crystalline TaTiN2 on amorphous HfO2 with 4.5 O/nm² between them by r²SCAN with HSE06 band edges (remark: a learned potential made the glass; doubtful) => hole barrier height 3.302 eV
CuAu(101) on GaN(11−20) (wurtzite structure) by r²SCAN+rVV10 => equilibrium interfacial distance d_0 2.11 Å
Ce(111) on Sr-ended SrHfO3(101) (orthorhombic perovskite structure) by r²SCAN+rVV10 with HSE06 band edges => electron barrier height 1.40 eV
I4/mcm Nb5Ge3(101) on R-3m LiCoO2(0001) by r²SCAN+rVV10 => minimum interfacial distance 2.19 Å, interfacial dipole 3.04 eV
Ru with Nb in solid solution (600 K) by DFT-r2SCAN => free energy change per solute atom on segregation from the bulk to grain boundaries -0.311 eV, segregation energy at the most favorable site -0.391 eV, solute misfit volume 4.008 Å3
CsCl-type ThTe(100) on top of rhombohedral KNdS2(10-14) by r²SCAN+rVV10 (remark: this method failed a lab check: work of separation) => work of separation (WoS) 1.15 J/m²
Mo(110) on HfO2(110) (polar orthorhombic hafnia structure) by r²SCAN+rVV10 (remark: this method failed a lab check: a work of adhesion's change between two substrates) => interfacial cleavage energy 1.98 J/m², effective work of adhesion min(W_sep, 2γ_metal) 1.98 J/m², Young contact angle θ_Y 114 °
orthorhombic SrZrO3(001) on top of perovskite YScO3(001) by r²SCAN+rVV10 => work of separation (WoS) 3.13 J/m², minimum interfacial distance 2.07 Å, interfacial dipole 0.10 eV
tetragonal BiOCl(001) on top of hexagonal WC(10-10) by r²SCAN+rVV10 (remark: this method missed its lab check) => out-of-plane electronic dielectric constant of the film 4.77
orthorhombic MoO3(100) on top of tetragonal Ga2Te5(101) by r²SCAN+rVV10 => work of separation (WoS) 0.20 J/m², minimum interfacial distance 2.12 Å, interfacial dipole 0.99 eV
trigonal Te(10-10) on top of zircon-type HfSiO4(100) by r²SCAN+rVV10 => work of separation (WoS) 0.40 J/m², minimum interfacial distance 3.05 Å, interfacial dipole -0.89 eV
tetragonal InGaAs2(001) [zincblende (100)]/cubic CuI(100) interface, coincidence cell 2 by r²SCAN+rVV10 (remark: not checked against measurements) => barrier height for holes going from InGaAs2 to CuI -0.69 eV, barrier height for electrons going from CuI to InGaAs2 -1.99 eV
Rh(001) on NaCl(110) (rock salt structure) by r²SCAN+rVV10 => equilibrium interfacial distance d_0 2.43 Å
W(110)/Y2Si2O7(111) stack by r²SCAN+rVV10 (remark: the interface didn't stay intact; this method failed a lab check: a work of adhesion's change between two substrates) => interfacial cleavage energy 1.42 J/m², effective work of adhesion min(W_sep, 2γ_metal) 1.42 J/m², Young contact angle θ_Y 130 °
F-43m GaSb(110) on F-43m InP(110) by r²SCAN+rVV10 with dielectric-dependent hybrid r²SCAN band edges (remark: this method missed its lab check) => barrier height for electrons going from InP to GaSb 0.15 eV
In(101)/4H-type SiC(11−20) stack by r²SCAN+rVV10 (remark: this method failed its lab check) => interfacial cleavage energy 1.67 J/m², effective work of adhesion min(W_sep, 2γ_metal) 1.03 J/m², Young contact angle θ_Y 0 ° [measured: In on SiC: work of adhesion 0.175 J/m² (1073 K, liquid metal)]